{"compound": "orthorhombic LaCoO3", "space_group": "Pnma, no. 62", "system": "(0 0 1) surface, 10.8 Å film", "method": "r²SCAN+rVV10", "magnetic moment [Bohr magnetons per atom]": 0.5}
{"compound": "BaCdO2", "space_group": "Pnma", "system": "(001) surface, 17.9 Å film", "method": "r²SCAN-L", "electron affinity χ [eV]": 3.7}